First-principles data

| Formula | Space group | Case | Method | Result | lab value |
|---|---|---|---|---|---|
| HfZr2B4Cl2 | P-3m1 | wavelength: 633, thickness: 10 | r²SCAN | C* 3; flat-surface solar absorptance 53 %; VLT of a 10 nm film 35 %; spectral width of the hyperbolic region 0.43 eV | - |
| Co$_4$LaB$_4$ | P4$_2$/n, tetragonal | - | r²SCAN | formation energy per atom -0.4 eV per atom | - |
| 3R-MoS2 | R3m | - | r²SCAN | CBM effective mass 0.60 m_e | MoS2 (P63/mmc): electron mass 0.85 m_e (approximate, electron-doped surface layer, density of order 1e13 cm-2, ARPES) |
| CsScF4 | P4/mmm, No. 123 | - | r²SCAN | ρ$_{calc}$ 3.76 g cm⁻³ | - |
| Ni$_3$CuO$_4$ | Cmmm, orthorhombic | - | r²SCAN | mean atomic volume 9 Å³ per atom | - |
| Cs2AgRhCl6 | Fm-3m | - | HSE06 | calculated E$_{gap}$ 2.3 eV | - |
| Ba2CaMoO6 | Fm-3m | - | r2SCAN+rVV10 | net magnetization 0.0 μ_B/atom | - |
| InNaGeTe$_4$ | I$\bar{4}$, tetragonal | - | r2SCAN+rVV10 | ρ$_{calc}$ 4.91 g cm⁻³; decomposition energy (negative if stable) 32 meV per atom; atomisation energy per atom 2.97 eV per atom | - |
| Mg$_4$Li$_2$O$_5$ | R$\bar{3}$m, rhombohedral | - | r²SCAN | CBM effective mass 0.43 m_e | - |
| OsSc$_4$Cl$_4$ | C2/c, monoclinic | - | r2SCAN+rVV10 | net magnetization 0.0 μ_B/atom | - |
| ordered Cd$_{0.75}$Zn$_{0.25}$Te | I$\bar{4}$2m, tetragonal | - | r2SCAN+rVV10 | net magnetization 0.0 μ_B/atom | - |
| potassium metaborate (KBO$_2$) | Pnma, orthorhombic | - | r²SCAN | ρ$_{calc}$ 2.37 g cm⁻³; decomposition energy (negative if stable) 49 meV per atom; atomisation energy per atom 5.60 eV per atom | KBO2 (R-3c): density 2.3 g/cm³ (298 K) |
| ordered Hg$_{0.5}$Cd$_{0.5}$I$_2$ | P$\bar{4}$m2, tetragonal | - | rev-vdW-DF2 | mean atomic volume 41 Å³ per atom | - |
| PdCaNaH$_4$ | I4mm, tetragonal | - | r²SCAN | mean atomic volume 11 Å³ per atom | - |
| Sc2TiPt3 | Immm | - | r²SCAN | mean atomic volume 18 Å³ per atom | - |
| potassium tetrasilicate (K$_2$Si$_4$O$_9$) | P$\bar{3}$, trigonal | - | r2SCAN, of the electrons alone, at long wavelengths | real part of the refractive index 1.479; birefringence 0.002 | K2Si4O9 (amorphous): refractive index 1.495 (at 589 nm) |